interstitial silicon just below the aluminum-terminated (110) surface of Al3Ti, 1.4 Si nm⁻², minimum-energy site for 2.15 Å ≤ depth ≤ 5 Å
functional: BEEF-vdW on rescaled rev-vdW-DF2 geometries
remark: the same calculation in rev-vdW-DF2 missed its lab check on pure metals; metastable, as a structure with a displaced host atom lies over 1 eV lower
absorption energy (Si taken from solid Si, negative if exothermic): 1.42 eV

S occupying an interstitial site under the N-terminated (10-11) surface of epsilon-TaN, 1.2 S nm⁻², minimum-energy site for 2.15 Å ≤ depth ≤ 4.3 Å
functional: r2SCAN+rVV10 on rescaled rev-vdW-DF2 geometries
remark: the same calculation in rev-vdW-DF2 missed its lab check on pure metals
ΔE_abs of S vs. gas-phase H2S − H2 (negative = exothermic): 6.39 eV
energy with respect to surface-adsorbed S: 9.59 eV

Ir(100) with subsurface interstitial O, 1.7 O nm⁻², minimum-energy site for 2.15 Å ≤ depth ≤ 4.3 Å
functional: rev-vdW-DF2
remark: this method missed its lab check on pure metals; the real surface reconstructs, unlike this one
ΔE_abs of O vs. gas-phase H2O − H2 (negative = exothermic): 4.51 eV
energy with respect to surface-adsorbed O: 4.11 eV

interstitial sulfur just below the Si/Ti-terminated (210) surface of TiSi, axes b < c < a, 1.0 S atoms/nm², most stable site 2.15 to 4.3 Å deep
functional: BEEF-vdW on rescaled rev-vdW-DF2 geometries
remark: the same calculation in rev-vdW-DF2 missed its lab check on pure metals; metastable, as a structure with a displaced host atom lies over 1 eV lower
ΔE_abs of S vs. gas-phase H2S − H2 (negative = exothermic): 2.47 eV
energy with respect to surface-adsorbed S: 4.36 eV

interstitial chlorine just below the silicon-terminated (10-12) surface of TaSi2, Cl coverage of 1.0 atoms/nm², most favorable site at most 2.15 Å beneath the surface
functional: rev-vdW-DF2
remark: this method missed its lab check on pure metals; a host atom moved far off its site; metastable, as a structure with a displaced host atom lies over 1 eV lower
chlorine incorporation energy for μ_Cl = E(HCl) − ½ E(H2) (gas-phase references, negative if exothermic): 5.28 eV

subsurface interstitial F under the stepped Rh(211) surface, 1.4 F atoms/nm², most stable site up to 2.15 Å deep
functional: r2SCAN+rVV10 on rescaled rev-vdW-DF2 geometries
remark: the same calculation in rev-vdW-DF2 missed its lab check on pure metals; the slab may have a lower magnetic state; a host atom moved far off its site
fluorine incorporation energy for μ_F = E(HF) − ½ E(H2) (gas-phase references, negative if exothermic): 3.56 eV
energy with respect to surface-adsorbed F: 4.26 eV

subsurface interstitial F under the Si-terminated C49-TiSi2(021) surface, axes a < c < b, 1.2 F atoms/nm², most stable site 2.37 to 4.73 Å deep
functional: BEEF-vdW on rescaled rev-vdW-DF2 geometries
remark: the same calculation in rev-vdW-DF2 missed its lab check on pure metals; the real surface would probably be partly covered by its own adatoms; metastable, as a structure with a displaced host atom lies lower
fluorine incorporation energy for μ_F = E(HF) − ½ E(H2) (gas-phase references, negative if exothermic): 2.97 eV
energy with respect to surface-adsorbed F: 4.21 eV

Ti(0001) with subsurface interstitial N, 1.9 N nm⁻², minimum-energy site for 2.15 Å ≤ depth ≤ 4.3 Å
functional: RPBE on rescaled rev-vdW-DF2 geometries
remark: the same calculation in rev-vdW-DF2 missed its lab check on pure metals; magnetic, but relaxed without spin
N absorption energy E_abs referenced to gas-phase NH3 − 3/2 H2 (negative values are exothermic): -2.63 eV
energy with respect to surface-adsorbed N: -0.98 eV

interstitial fluorine just below the Co/Si-terminated (100) surface of CoSi, 1.3 F nm⁻², minimum-energy site for 2.15 Å ≤ depth ≤ 4.3 Å
functional: rev-vdW-DF2
remark: this method missed its lab check on pure metals; the clean slab may be magnetic
fluorine incorporation energy for μ_F = E(HF) − ½ E(H2) (gas-phase references, negative if exothermic): 4.43 eV

interstitial boron just below the silicon-terminated (111) surface of NiSi2, 2.0 B nm⁻², minimum-energy site for 2.58 Å ≤ depth ≤ 5.16 Å
functional: RPBE on rescaled rev-vdW-DF2 geometries
remark: the same calculation in rev-vdW-DF2 missed its lab check on pure metals
B absorption energy E_abs referenced to gas-phase BH3 − 3/2 H2 (negative values are exothermic): 2.19 eV
energy with respect to surface-adsorbed B: 1.12 eV

Cu(100) with subsurface interstitial F, 1.7 F nm⁻², minimum-energy site for 2.15 Å ≤ depth ≤ 4.3 Å
functional: rev-vdW-DF2
remark: this method missed its lab check on pure metals
fluorine incorporation energy for μ_F = E(HF) − ½ E(H2) (gas-phase references, negative if exothermic): 2.71 eV

subsurface interstitial B under the ferromagnetic Ni(100) surface, 1.8 B atoms/nm², most stable site up to 2.15 Å deep
functional: RPBE on rescaled rev-vdW-DF2 geometries
remark: the same calculation in rev-vdW-DF2 missed its lab check on pure metals; a host atom moved far off its site
B absorption energy E_abs referenced to gas-phase BH3 − 3/2 H2 (negative values are exothermic): -1.23 eV
energy with respect to surface-adsorbed B: 0.27 eV

subsurface interstitial C under the Ni/Si-terminated NiSi(010) surface, axes b < a < c, 1.7 C atoms/nm², most stable site 2.15 to 4.3 Å deep
functional: r2SCAN+rVV10 on rescaled rev-vdW-DF2 geometries
remark: the same calculation in rev-vdW-DF2 missed its lab check on pure metals; metastable, as a structure with a displaced host atom lies lower
ΔE_abs of C vs. gas-phase CH4 − 2 H2 (negative = exothermic): 3.93 eV
energy with respect to surface-adsorbed C: 2.10 eV

subsurface interstitial Cl under the Si-terminated hexagonal MoSi2(10-11) surface, 1.4 Cl atoms/nm², most stable site up to 2.15 Å deep
functional: r2SCAN+rVV10 on rescaled rev-vdW-DF2 geometries
remark: the same calculation in rev-vdW-DF2 missed its lab check on pure metals; metastable, as a structure with a displaced host atom lies over 1 eV lower
chlorine incorporation energy for μ_Cl = E(HCl) − ½ E(H2) (gas-phase references, negative if exothermic): 6.71 eV
energy with respect to surface-adsorbed Cl: 8.10 eV

subsurface interstitial O under the Si-terminated ZrSi2(021) surface, axes c < a < b, 1.6 O atoms/nm², most stable site 2.58 to 5.16 Å deep
functional: r2SCAN+rVV10 on rescaled rev-vdW-DF2 geometries
remark: the same calculation in rev-vdW-DF2 missed its lab check on pure metals
ΔE_abs of O vs. gas-phase H2O − H2 (negative = exothermic): 0.73 eV
energy with respect to surface-adsorbed O: 2.24 eV